monoclinic Se4TiV [P2/m]; r²SCAN + SOC; orbital moments (spins along [−0.55 0 1], Ti): -0.002 μB; orbital moments (spins along [−0.55 0 1], V): -0.031 μB; orbital moments (spins along [1 0 0.54], Ti): 0.002 μB; orbital moments (spins along [1 0 0.54], V): -0.021 μB
orthorhombic AuGa3Y4 [Pmm2]; DFT-r2SCAN; field gradient Vzz (Au): -19.6 ×10²¹ V/m²; field gradient's asymmetry (Au): 0.83; quadrupole coupling size (Au): 259 MHz; highest NQR line (Au): 144 MHz
hexagonal GaPdSr [P6_3/mmc]; DFT-r2SCAN; daylight through a 10 nm film: 47 %
Ti3CoPt [P21/m]; DFT-r2SCAN; field gradient Vzz (Pt): -8.96 ×10²¹ V/m²; field gradient's asymmetry (Pt): 0.99